DFT results

Q: What does HSE06+D3(BJ) give for a free-standing 2D crystal of Ag2RuBr6 (R-3, no. 148) (1 layer thick)?
A: The magnetization M is 0.22 μ_B/atom.